Compound; Symmetry; Theory; Remark; Result
Fe(110) on a ZnO(11−20) (wurtzite type) substrate; -; r²SCAN+rVV10; this method failed a lab check: a work of adhesion's change between two substrates; "work of separation 2.10 J/m²; work of adhesion (at most twice the metal's surface energy) 2.10 J/m²; contact angle 105 degrees"
1L-GeSe/VN(100) interface; -; r²SCAN+rVV10 with HSE06 band edges; this method failed a lab check: a barrier's change between two contacts, against spectra; "electron barrier 0.323 eV; hole barrier 1.55 eV"
AgNbO3/CaHfO3 interface grown on SrTiO3(001); -; a dielectric-dependent hybrid with spin–orbit coupling; this method failed a lab check: barrier for electrons; electron barrier from the first layer into the second 3.30 eV
RbF(100) [Fm-3m]/CsO(011) [Immm]; -; r²SCAN+rVV10; -; "work of separation 0.168 J/m²; shortest distance across 3.22 Å; interface dipole 0.237 eV"
TiTa3V8B8C4; Cmmm; PBEsol; -; "density 8.15 g/cm³; energy above competing phases 38 meV/atom; states at Fermi level 0.52 per eV per atom"
CdBr2(0001) [P6_3mc] [4H polytype] covered by Bi2Se3(0001) [R-3m]; -; r²SCAN+rVV10 with HSE06 band edges; -; "valence offset (film less substrate) 2.08 eV; conduction offset (film less substrate) -1.59 eV"
PbTiO3/CaZrO3 interface grown on SrTiO3(001); -; a dielectric-dependent hybrid with spin–orbit coupling; -; "hole barrier from the first layer into the second 1.51 eV; calculated first layer's gap 2.41 eV; calculated second layer's gap 6.23 eV"
BaTiO3(100) [P4mm]/BaWO4(001) [I4_1/a]; -; r²SCAN+rVV10; -; "work of separation 1.10 J/m²; shortest distance across 2.18 Å"